Compound & System & Theory & Remark & Thermodynamic threshold energy at 0 K [eV] \\
\hline
the gas-phase dissociative ionization e⁻ + Ga(OiPr)2 → Ga(OiPr) + OiPr⁺ (rearranged) + 2 e⁻ & - & B2GP-PLYP-D3(BJ)//ωB97X-D3(BJ) & not checked against measurements & 7.27 \\
the gas-phase dissociative electron attachment e⁻ + nBuNH2 → NH2CH2CH2⁻ + C2H5 & parent molecule: butylamine & B2GP-PLYP-D3(BJ)//ωB97X-D3(BJ) & not checked against measurements & 3.44 \\
the gas-phase ion-pair formation e⁻ + CoF(CO)3 → CoF(CO)2⁻ + CO⁺ + e⁻ & - & PBE0-D3(BJ)//ωB97X-D3(BJ) & not checked against measurements; a ground state's spin is unsure & 13.29 \\
CrOBr2 + O⁻ channel of DEA to gaseous CrO2Br2 & - & r²SCAN-D4//ωB97X-D3(BJ) & not checked against measurements; the double hybrid and the other functionals disagree & 3.24 \\